Simulation summary

[r2SCAN] TaRu7 (P-6m2, #187): imaginary part of the dielectric constant due to interband transitions at 0.5 eV = 136, imaginary part of the dielectric constant due to interband transitions at 0.75 eV = 71, imaginary part of the dielectric constant due to interband transitions at 1 eV = 53, imaginary part of the dielectric constant due to interband transitions at 1.25 eV = 51, imaginary part of the dielectric constant due to interband transitions at 1.5 eV = 50, imaginary part of the dielectric constant due to interband transitions at 2 eV = 44
[r2SCAN] Au4Ga3Sb3 (P3m1): imaginary part of the dielectric constant due to interband transitions at 3 eV = 9.8, imaginary part of the dielectric constant due to interband transitions at 5 eV = 5.1
[r2SCAN] Ag15In4Sn (P4/mmm, #123): imaginary part of the dielectric constant due to interband transitions at 0.5 eV = 50, imaginary part of the dielectric constant due to interband transitions at 0.75 eV = 27, imaginary part of the dielectric constant due to interband transitions at 1 eV = 32, imaginary part of the dielectric constant due to interband transitions at 1.25 eV = 21, imaginary part of the dielectric constant due to interband transitions at 1.5 eV = 15, imaginary part of the dielectric constant due to interband transitions at 2 eV = 5.6
[r2SCAN+rVV10] Ba3Au4Sb4 (C2/m, #12): imaginary part of the dielectric constant due to interband transitions at 3 eV = 11, imaginary part of the dielectric constant due to interband transitions at 5 eV = 7.3
[r2SCAN] MgPd3Al9 (C2/m): imaginary part of the dielectric constant due to interband transitions at 0.5 eV = 102, imaginary part of the dielectric constant due to interband transitions at 0.75 eV = 81, imaginary part of the dielectric constant due to interband transitions at 1 eV = 62, imaginary part of the dielectric constant due to interband transitions at 1.25 eV = 52, imaginary part of the dielectric constant due to interband transitions at 1.5 eV = 41, imaginary part of the dielectric constant due to interband transitions at 2 eV = 33
[r2SCAN] La4CO3 (Cmmm, #65): imaginary part of the dielectric constant due to interband transitions at 3 eV = 1.9, imaginary part of the dielectric constant due to interband transitions at 5 eV = 2.4
[r2SCAN] SrMgAg4Sn2 (R-3m, #166): imaginary part of the dielectric constant due to interband transitions at 3 eV = 17, imaginary part of the dielectric constant due to interband transitions at 5 eV = 2.7
[r2SCAN+rVV10] La5PdSe4 (I4/mmm): imaginary part of the dielectric constant due to interband transitions at 0.5 eV = 54, imaginary part of the dielectric constant due to interband transitions at 0.75 eV = 33, imaginary part of the dielectric constant due to interband transitions at 1 eV = 17, imaginary part of the dielectric constant due to interband transitions at 1.25 eV = 8.9, imaginary part of the dielectric constant due to interband transitions at 1.5 eV = 5.1, imaginary part of the dielectric constant due to interband transitions at 2 eV = 4.5